Computed values

crystal; symmetry; system; method; result
ordered V₆Zn₀.₅Hg₁.₅N; I4mm; -; r²SCAN; "density 9.079 g/cm³; mean distance to the nearest neighbour 2.298 Å; lattice constant a 5.776 Å; lattice constant c 14.33 Å; mean distance from Zn to its 12 nearest neighbours 2.711 Å; mean distance from Hg to its 12 nearest neighbours 2.800 Å"
NbW₃Mo (010) surface; Fmm2; film 4.5 angstroms in thickness; HSE06; density of states within about 0.2 eV of the Fermi level 0.765 states/eV per atom
RuIrCu; -; (101) surface slab, ~10 Å thick, outermost Cu replaced by Ni; vdW-DF-C09; work function 4.67 eV
MnFe₂PdNi₂ (110) surface; P4/mmm; film 5.5 angstroms in thickness; HSE06; magnetic moment 2.06 μB per atom